{"compound": "CuAlTeS", "space_group": "Cc, no. 9", "system": "Ho incorporated on the Cu sublattice", "method": "r2SCAN with HSE06 band edges", "remark": "4f levels left out", "transition level above valence band (+2/+1) [eV]": 1.16, "transition level below conduction band (+2/+1) [eV]": 1.33, "transition level above valence band (+1/0) [eV]": 1.43, "transition level below conduction band (+1/0) [eV]": 1.05, "transition level above valence band (0/-2) [eV]": 2.30, "transition level below conduction band (0/-2) [eV]": 0.18}